First-principles data

HfZrO4 (Cmmm), +1.5% shear strain between [100] and [001] by HSE06 hybrid DFT (remark: doubtful) => average electron effective mass 0.84 mₑ